Within PET-MAD-S 1.6 (machine-learned potential), YScN2 [C2/m] is found to have a formation energy of -2.04 eV/atom. WAg [Cmmm] was studied in SCAN, where its formation energy equals 0.72 eV/atom. Within PET-OMat-S (machine-learned potential), AlBAs2 [Pmma] (remark: doubtful: it includes the strain energy of another functional's geometry) is found to have a formation energy of 0.39 eV/atom. Within LDA, wurtzite ZnS [P63mc] (started as wurtzite) (remark: doubtful: it includes the strain energy of another functional's geometry) is found to have a formation energy of -0.90 eV/atom. As measured, ZnS (zincblende, F-43m) has a formation enthalpy of -206 kJ/mol (298.15 K). Within SevenNet-0 (machine-learned potential), HfWN2 [P-6m2] is found to have a formation energy of -0.95 eV/atom. Within PBE, Zr3WGe3Si5 [P2] is found to have a formation energy of -0.41 eV/atom. Au4VO4 [I-42m] was studied in LDA, where its formation energy equals -0.87 eV/atom. Within PBEsol, GaAs is found to have a formation energy of -0.31 eV/atom. In the lab, GaAs (F-43m) shows a formation enthalpy of -17 kcal/mol (298 K). InLi3H8N4 [I-4] was studied in PET-MAD-S 1.6 (machine-learned potential), where its formation energy equals -0.36 eV/atom. EuPdCdHg [F-43m] was studied in PBEsol, where its formation energy equals -0.46 eV/atom. Within rev-vdW-DF2, PbSnSbCl [Amm2] is found to have a formation energy of -0.31 eV/atom. AgNbO2S [Ima2] was studied in r²SCAN (remark: doubtful: it includes the strain energy of another functional's geometry), where its formation energy equals -1.65 eV/atom. Within LDA, Fe2Ni [I4/mmm] (remark: doubtful: it includes the strain energy of another functional's geometry) is found to have a formation energy of 0.06 eV/atom. Within MACE-MPA-0+D3(BJ) (machine-learned potential), ordered GaSe0.5S0.5 [P-3m1] is found to have a formation energy of -0.66 eV/atom. Zr2CO [P63/mmc] was studied in TPSS (remark: doubtful: it includes the strain energy of another functional's geometry), where its formation energy equals -1.88 eV/atom. Within SevenNet-0 (machine-learned potential), AlVS4 [Cmmm] is found to have a formation energy of -0.66 eV/atom. LaTiGe [P4/nmm] was studied in MACE-MPA-0 (machine-learned potential), where its formation energy equals -0.64 eV/atom. Within PBE+D3(BJ), TiVCl6 [P-31m] is found to have a formation energy of -1.52 eV/atom. cubic perovskite CaSnO3 [Pm-3m] was studied in PBE, where its formation energy equals -2.10 eV/atom. SnTeO5 [Pnma] was studied in r²SCAN, where its formation energy equals -1.03 eV/atom. Within PBEsol, TaSbSe5 [I4mm] is found to have a formation energy of 0.10 eV/atom. Ba3Cr2Si4O14 [C2] was studied in PBE+U, where its formation energy equals -3.13 eV/atom. In3Ga3Al2P8 [P3m1] was studied in PBE, where its formation energy equals -0.36 eV/atom. ordered Hf0.75Zr0.25O2 [Pmm2] was studied in SevenNet-0 (machine-learned potential), where its formation energy equals -3.48 eV/atom.